DFT results

SevenNet-l3i5+D3(BJ) (machine-learned potential) run on tetragonal Al2CO (space group I-42d, tetragonal) finished: elastic constant C44 = 93.25 GPa, Poisson's ratio (Hill average) = 0.325
MACE-MPA-0 (machine-learned potential) run on hexagonal Cs2NaAs (space group P6_3/mmc, hexagonal) (remark: doubtful: it relaxed to a cell whose proportions differ from the given one's by over 8%) finished: elastic constant C44 = 4.91 GPa, highest zone-centre vibration of the computed cell = 146.9 cm⁻¹, Poisson's ratio (Hill average) = 0.235, longitudinal speed of sound in a polycrystal = 2.197 km/s, transverse speed of sound in a polycrystal = 1.292 km/s, elastic Debye temperature = 120.3 K
PET-OMAD-S (machine-learned potential) run on rhombohedral GaAl4P2As3 (space group R3m, rhombohedral) finished: elastic constant C44 = 33.45 GPa, Poisson's ratio (Hill average) = 0.275, Vickers hardness (empirical estimate) = 5.794 GPa, longitudinal speed of sound in a polycrystal = 5.920 km/s, transverse speed of sound in a polycrystal = 3.297 km/s, elastic Debye temperature = 391.0 K
SevenNet-l3i5 (machine-learned potential) run on hexagonal Ta4ZnGaC2 (space group P-6m2, hexagonal) finished: elastic constant C44 = 100.1 GPa, Poisson's ratio (Hill average) = 0.316, longitudinal speed of sound in a polycrystal = 4.849 km/s, transverse speed of sound in a polycrystal = 2.515 km/s, elastic Debye temperature = 344.9 K
SevenNet-l3i5 (machine-learned potential) run on rhombohedral ordered Cs1.5Na1.5As (space group R-3m, rhombohedral) finished: elastic constant C44 = 6.45 GPa, Poisson's ratio (Hill average) = 0.307, longitudinal speed of sound in a polycrystal = 2.525 km/s, transverse speed of sound in a polycrystal = 1.331 km/s, elastic Debye temperature = 128.1 K
PET-OMat-S (machine-learned potential) run on rhombohedral ZrInSeS (space group R3m, rhombohedral) finished: elastic constant C44 = 6.77 GPa, Poisson's ratio (Hill average) = 0.278, longitudinal speed of sound in a polycrystal = 3.051 km/s, transverse speed of sound in a polycrystal = 1.691 km/s, elastic Debye temperature = 193.2 K
PET-MAD-S 1.6 (machine-learned potential) run on tetragonal TiTaWRu (space group P4mm, tetragonal) finished: elastic constant C44 = 78.90 GPa, Poisson's ratio (Hill average) = 0.295, longitudinal speed of sound in a polycrystal = 4.808 km/s, transverse speed of sound in a polycrystal = 2.593 km/s, elastic Debye temperature = 342.9 K
MACE-MPA-0 (machine-learned potential) run on tetragonal Sc6RuCo (space group I4/mmm, tetragonal) finished: elastic constant C44 = 37.34 GPa, Poisson's ratio (Hill average) = 0.275, longitudinal speed of sound in a polycrystal = 4.749 km/s, transverse speed of sound in a polycrystal = 2.645 km/s, elastic Debye temperature = 319.9 K
MACE-MPA-0 (machine-learned potential) run on tetragonal Ni4Cu3 (space group I4/mmm, tetragonal) finished: elastic constant C44 = 104.7 GPa, Poisson's ratio (Hill average) = 0.312, longitudinal speed of sound in a polycrystal = 5.421 km/s, transverse speed of sound in a polycrystal = 2.832 km/s, elastic Debye temperature = 419.4 K
MACE-MPA-0 (machine-learned potential) run on BaSrCl4 (space group R-3m) finished: elastic constant C44 = 16.28 GPa, Poisson's ratio (Hill average) = 0.328, longitudinal speed of sound in a polycrystal = 3.729 km/s, transverse speed of sound in a polycrystal = 1.888 km/s, elastic Debye temperature = 199.6 K
PET-OMat-S (machine-learned potential) run on MgCdHg2Se4 (space group I-42m) finished: elastic constant C44 = 21.83 GPa, Poisson's ratio (Hill average) = 0.344
rev-vdW-DF2 run on MnPt2O6 (space group P-31m) finished: elastic constant C44 = 16.39 GPa, largest spin moment on one atom = 2.779 μB, Poisson's ratio (Hill average) = 0.233
MACE-MPA-0 (machine-learned potential) run on tetragonal Sc4FeZn3 (space group P4/mmm, tetragonal) finished: elastic constant C44 = 52.46 GPa, Poisson's ratio (Hill average) = 0.258, longitudinal speed of sound in a polycrystal = 5.024 km/s, transverse speed of sound in a polycrystal = 2.871 km/s, elastic Debye temperature = 364.0 K
MACE-MPA-0 (machine-learned potential) run on MgGa2HfO6 (space group R3) finished: elastic constant C44 = 61.80 GPa, Poisson's ratio (Hill average) = 0.307, longitudinal speed of sound in a polycrystal = 6.132 km/s, transverse speed of sound in a polycrystal = 3.237 km/s, elastic Debye temperature = 486.8 K
MACE-MPA-0 (machine-learned potential) run on tetragonal TiMoVO6 (space group P4_2nm, tetragonal) (remark: doubtful: it relaxed to a cell whose proportions differ from the given one's by over 8%) finished: elastic constant C44 = 78.41 GPa, Poisson's ratio (Hill average) = 0.332, longitudinal speed of sound in a polycrystal = 8.197 km/s, transverse speed of sound in a polycrystal = 4.109 km/s, elastic Debye temperature = 615.2 K
PET-OMAD-S (machine-learned potential) run on tetragonal Ba2SrGa (space group P4/mmm, tetragonal) finished: elastic constant C44 = 11.48 GPa, Poisson's ratio (Hill average) = 0.203, longitudinal speed of sound in a polycrystal = 2.611 km/s, transverse speed of sound in a polycrystal = 1.594 km/s, elastic Debye temperature = 149.4 K
PET-OMAD-S (machine-learned potential) run on rhombohedral BaRhCu2 (space group R-3m, rhombohedral) finished: elastic constant C44 = 9.26 GPa, Poisson's ratio (Hill average) = 0.344
EAM (force field) run on tetragonal Zr4PdAg (space group P4/mmm, tetragonal) finished: elastic constant C44 = 65.26 GPa, Poisson's ratio (Hill average) = 0.401, longitudinal speed of sound in a polycrystal = 4.526 km/s, transverse speed of sound in a polycrystal = 1.843 km/s, elastic Debye temperature = 224.4 K
PET-OMat-S (machine-learned potential) run on rhombohedral Co3Ni2Cu2 (space group R3m, rhombohedral) finished: elastic constant C44 = 64.20 GPa, Poisson's ratio (Hill average) = 0.305
vdW-DF2 run on tetragonal Ra2SH2 (space group I4/mmm, tetragonal) finished: elastic constant C44 = 4.90 GPa, Poisson's ratio (Hill average) = 0.342, longitudinal speed of sound in a polycrystal = 2.830 km/s, transverse speed of sound in a polycrystal = 1.388 km/s, elastic Debye temperature = 154.8 K
PET-OMAD-S (machine-learned potential) run on tetragonal Sc3Rh2Al (space group P4/mmm, tetragonal) finished: elastic constant C44 = 59.06 GPa, Poisson's ratio (Hill average) = 0.351
PET-OMAD-S (machine-learned potential) run on tetragonal Ti3GaC (space group P4/mbm, tetragonal) (remark: doubtful) finished: elastic constant C44 = 61.57 GPa, Poisson's ratio (Hill average) = 0.269, longitudinal speed of sound in a polycrystal = 6.901 km/s, transverse speed of sound in a polycrystal = 3.879 km/s, elastic Debye temperature = 533.7 K
r²SCAN run on hexagonal SrTe (space group P6_3/mmc, hexagonal) finished: elastic constant C44 = 24.63 GPa, Poisson's ratio (Hill average) = 0.247, longitudinal speed of sound in a polycrystal = 3.662 km/s, transverse speed of sound in a polycrystal = 2.123 km/s, elastic Debye temperature = 208.2 K
HSE run on AsP3 (space group R3) finished: elastic constant C44 = 44.45 GPa, Poisson's ratio (Hill average) = 0.247, longitudinal speed of sound in a polycrystal = 4.746 km/s, transverse speed of sound in a polycrystal = 2.749 km/s, elastic Debye temperature = 333.5 K
SevenNet-l3i5 (machine-learned potential) run on hexagonal CrRu3 (space group P6_3/mmc, hexagonal) finished: elastic constant C44 = 69.50 GPa, Poisson's ratio (Hill average) = 0.355, longitudinal speed of sound in a polycrystal = 5.774 km/s, transverse speed of sound in a polycrystal = 2.736 km/s, elastic Debye temperature = 384.9 K
MACE-MPA-0 (machine-learned potential) run on hexagonal Mn5Ni (space group P-62m, hexagonal) finished: elastic constant C44 = 44.04 GPa, Poisson's ratio (Hill average) = 0.278, longitudinal speed of sound in a polycrystal = 5.095 km/s, transverse speed of sound in a polycrystal = 2.825 km/s, elastic Debye temperature = 419.8 K
GGA-PBEsol run on hexagonal CsPo (space group P6_3/mmc, hexagonal) finished: elastic constant C44 = 6.03 GPa, Poisson's ratio (Hill average) = 0.292, longitudinal speed of sound in a polycrystal = 2.178 km/s, transverse speed of sound in a polycrystal = 1.181 km/s, elastic Debye temperature = 104.7 K
SevenNet-l3i5 (machine-learned potential) run on LaNbPO (space group P4/nmm) finished: elastic constant C44 = 27.61 GPa, Poisson's ratio (Hill average) = 0.296, longitudinal speed of sound in a polycrystal = 4.482 km/s, transverse speed of sound in a polycrystal = 2.411 km/s, elastic Debye temperature = 299.2 K
PET-OMAD-S (machine-learned potential) run on tetragonal YSc2GaC (space group P4/mmm, tetragonal) finished: elastic constant C44 = 63.07 GPa, Poisson's ratio (Hill average) = 0.168, longitudinal speed of sound in a polycrystal = 6.464 km/s, transverse speed of sound in a polycrystal = 4.083 km/s, elastic Debye temperature = 501.1 K
EAM (force field) run on tetragonal WPd7 (space group I4/mmm, tetragonal) finished: elastic constant C44 = 66.93 GPa, Poisson's ratio (Hill average) = 0.397
PET-OMAD-S (machine-learned potential) run on tetragonal ScZrP2 (space group P4/mmm, tetragonal) finished: elastic constant C44 = 42.57 GPa, Poisson's ratio (Hill average) = 0.265, longitudinal speed of sound in a polycrystal = 6.792 km/s, transverse speed of sound in a polycrystal = 3.839 km/s, elastic Debye temperature = 485.9 K
SevenNet-l3i5 (machine-learned potential) run on monoclinic CdAlBiTe (space group Cm, monoclinic) finished: elastic constant C44 = 8.97 GPa, Poisson's ratio (Hill average) = 0.366, longitudinal speed of sound in a polycrystal = 2.990 km/s, transverse speed of sound in a polycrystal = 1.376 km/s, elastic Debye temperature = 141.2 K